1. Zr4CN3 (P4/mmm), (110) surface, 6.9 Å film: GGA-PBEsol WF 2.55 eV
2. La3Pd2NiSn3 (P-62m), (10-10) surface, 6.6 Å film: HSE12s WF 2.65 eV
3. WTa (No. 227), (3 1 1) facet, 3.9 Å thick: GGA-PBEsol WF 3.88 eV
4. GaCoMn (No. 107), (1 1 0) facet, 8.3 Å thick: HSE06 (remark: doubtful) WF 4.51 eV
5. Pu2O3 (P-3m1), (10-11) surface, 8.5 Å film: GGA-PBEsol (remark: doubtful) WF 2.27 eV
6. IrCo2Al4 (R-3m), (0001) surface, 6.5 Å film: vdW-DF WF 4.32 eV
7. PdAuAl4, (101) film, about 14 Å thick ({111} on the underlying cubic axes), with In for the outermost Al: GGA-PBEsol WF 3.93 eV
8. Ni2Se3 (R-3c), (0001) surface, 13.0 Å film: vdW-DF3-opt1 WF 5.29 eV
9. Bi$_{2}$Sc$_{2}$Sr$_{2}$S (No. 139), (1 0 0) facet, 7.3 Å thick: LDA WF 2.63 eV
10. AlCu$_{6}$Y$_{2}$ (No. 164), (11$\bar{2}$0) facet, 10.7 Å thick: BLYP WF 3.46 eV
11. Rh$_{4}$MgSe$_{8}$ (No. 216), (0 0 1) facet, 15.6 Å thick: GGA-PBEsol WF 5.34 eV
12. W$_{2}$Nb (No. 164), (10$\bar{1}$0) facet, 15.6 Å thick: r2SCAN+SOC WF 4.23 eV
13. RhIr$_{2}$ (No. 164), (0001) facet, 19.8 Å thick: vdW-DF WF 5.14 eV
14. HfTaS2Se2, 2D sheet: LDA (remark: doubtful) WF 5.09 eV
15. AgPt$_{2}$Mo (No. 123), (1 1 0) facet, 3.9 Å thick: HSE06 WF 4.86 eV
16. AlZnCu$_{2}$Sc$_{4}$ (No. 166), (11$\bar{2}$0) facet, 9.3 Å thick: HSE06 WF 3.68 eV